Calculated properties

Calculations on a shorted capacitor of polar (Pca21) Hf0.5Zr0.5O2 (111) between Pt(111) electrodes (6 cation planes thick, ordered alloy, fcc Pt strained to fit the film, abrupt single-domain model, polarization counted from cubic fluorite, polarized from bottom to top, with one O vacancy just above cation plane 4 from the bottom (by its place in the cubic fluorite), on a site that is threefold in the bulk, one per 45 Å², neutral cell) with r2SCAN+rVV10 (remark: not checked against measurements; an electrode reconstructed; the defect may be spread over several sites) yield a net electrons gained by the bottom electrode's host atoms from the defect (QTAIM) of 0.78 and a ΔNe (Bader, defect to top electrode's own atoms) of 0.16.

With r2SCAN+rVV10, we obtain for an orthorhombic (Pca2_1) Hf0.5Zr0.5O2(001) ferroelectric capacitor with Ta-terminated TaC(111) electrodes at zero bias (8 cation planes thick, ordered alloy, rock-salt TaC strained to fit the film, abrupt single-domain model, polarization counted from cubic fluorite, polarized from bottom to top, with one O moved from the film's outermost layer into the electrode at the bottom interface, one per 79 Å², neutral cell) (remark: not checked against measurements) a net electrons gained by the bottom electrode's host atoms from the defect (QTAIM) of -0.11, a ΔNe (Bader, defect to top electrode's own atoms) of -0.12, a q_Bader of the moved O of -1.30 e and a depth of the moved O inside the electrode, from its first metal plane of 2.05 angstrom.